DFT results

[r2SCAN with half a core hole] a-InGaZnO₄ at a low density of 5.53 g/cm³, O atom (neighbours Ga at 1.80 Å (which has 3 O), Zn at 2.20 Å (5 O), In at 2.22 Å (5 O), In at 2.40 Å (6 O); 2.51 Å from the defect) at an O vacancy (charge +2; the missing O was bonded to 2 In, 1 Ga and 1 Zn; nearest metals Ga at 2.2 Å, In at 2.3 Å, In at 2.6 Å, Zn at 3.7 Å and Zn at 3.7 Å), 1 eV broadening, energy scale calibrated to ZnO's measured peak (remark: not checked against measurements; a learned potential made the glass; includes a lasting rearrangement of the glass): O K-edge absorption cross section at the 1st of 3 peaks = 1.24 Mb, cross section at the 2nd of 3 maxima in the O K-edge NEXAFS = 0.67 Mb, oxygen K-edge X-ray absorption cross section at peak 3 of 3 = 1.10 Mb
[r2SCAN with half a core hole] a-InZnO (In:Zn = 1:1), O atom (neighbours Zn at 1.96 Å (which has 4 O), In at 2.03 Å (5 O), In at 2.13 Å (5 O); 2.53 Å from the defect) at an O vacancy (charge +2; the missing O was bonded to 4 In; nearest metals In at 2.1 Å, In at 2.3 Å, In at 2.6 Å, In at 2.7 Å and Zn at 3.0 Å), 1 eV broadening, energy scale calibrated to ZnO's measured peak (remark: not checked against measurements; a learned potential made the glass; includes a lasting rearrangement of the glass): O K-edge absorption cross section at the 1st of 5 peaks = 0.71 Mb, cross section at the 2nd of 5 maxima in the O K-edge NEXAFS = 0.97 Mb, oxygen K-edge X-ray absorption cross section at peak 3 of 5 = 0.67 Mb, photoabsorption cross-section σ at O K-edge peak 4 of 5 = 0.59 Mb, photoabsorption cross-section σ at O K-edge peak 5 of 5 = 0.40 Mb